Nb2O5 in C2/m, +2% uniaxial strain along [001] by r²SCAN → longest distance from Nb to its first shell of neighbours 2.135 Å
Ta3NbRh4In2 in Amm2, +1.6% biaxial strain in the (010) plane by r²SCAN → longest distance from Nb to its first shell of neighbours 3.413 Å, strain normal to the (010) plane -1.520 %